Calculated properties

compound, symmetry, functional, E_f [eV/atom]
Al4InAs3Sb2, "R3m, rhombohedral", GGA-PBEsol, -0.23